Simulation summary

| Formula | Space group | System | Functional | Surface energy per unit area [J/m2] |
|---|---|---|---|---|
| NiZnSn2 | P-3m1 | (10-10) surface, 3.7 Å film | PET-OMat-S (machine-learned potential) | 0.69 |